With HSEsol+SOC, we obtain for ilmenite cadmium metastannate (R-3, #148) a calculated VBM–CBM gap of 2.89 eV. In the lab, CdSnO3 (R-3) shows a band gap of 3.07 eV (ilmenite).

Calculations on TlInSeCl6 (I-4) (-0.8% uniaxial strain along [001]) with DD-RSH-CAM yield a calculated VBM–CBM gap of 3.51 eV.

With HSE06, we obtain for tetragonal V2CO (I4_1/amd, #141) a calculated VBM–CBM gap of 0.00 eV.

With HISS, we obtain for KAuC2 (P42/mmc) a calculated VBM–CBM gap of 3.21 eV.